Simulation summary

1. Zr2Ni4ZnAl(10-10) surface in P-3m1, trigonal, 14.1 Å film: MS-B86bl electron work function 3.60 eV
2. Hf4AlP(100) surface in I422, tetragonal, 13.1 Å film: LDA electron work function 2.99 eV
3. C14 NbMn2(10-10) surface, 8.2 Å film: r2SCAN electron work function 4.19 eV
4. PrAu2Si2 in I4/mmm, (100) surface, 4.2 Å film: PBEsol electron work function 4.18 eV